When the reaction O-[C4H12NSi]* + MoCl5 → O-MoCl4* + [C4H12NSi]Cl at a full inhibitor layer of bis(dimethylamino)dimethylsilane (bound by SiMe2(NMe2)2 + H* → SiC4H12N* + C2H7N; 2.1 per nm²) on amorphous SiO<sub>2</sub> with 4.1 OH/nm² (1.45 nm² supercell) is calculated with r²SCAN+rVV10 (remark: one patch of a glass that a learned potential made; the slab has a lower form), the Bader charge of the reacting O atom at the transition state is -1.57 e, the Bader charge of the reacting Si atom at the transition state is 3.00 e, the Bader charge of the reacting Mo atom at the transition state is 1.96 e and the Bader charge of the reacting Cl atom at the transition state is -0.69 e.

We ran r²SCAN+rVV10 on the reaction O-H* + HfCp2Me2 → O-Hf(C5H5)Me2* + CpH (HfCp2Me2 = bis(cyclopentadienyl)dimethylhafnium) at a full inhibitor layer of aniline (bound by aniline + OH* → C6H6N* + H2O; 4.2 per nm²), less one molecule per cell, on amorphous HfO2 with 6.7 OH per nm² (1.19 nm² cell) (remark: a surface atom is drawn up, over an unknown barrier; an unconfirmed saddle; one patch of a glass that a learned potential made) and found that its Bader charge of the reacting O atom at the transition state is -1.27 e, its Bader charge of the reacting H atom at the transition state is 0.42 e, its Bader charge of the reacting Hf atom at the transition state is 2.29 e and its Bader charge of the reacting C atom at the transition state is -0.20 e.

When the reaction O-H* + SiH(NMe2)3 → O-SiH(NMe2)2* + HNMe2 (first ligand exchange) on hydroxylated α-Al<sub>2</sub>O<sub>3</sub> substrate, (0001) face, bridging OH site density 15.3 nm⁻² (1.37 nm² surface cell) is calculated with r²SCAN+rVV10, the Bader charge of the reacting O atom at the transition state is -1.61 e, the Bader charge of the reacting H atom at the transition state is 0.54 e, the Bader charge of the reacting Si atom at the transition state is 3.08 e and the Bader charge of the reacting N atom at the transition state is -1.38 e.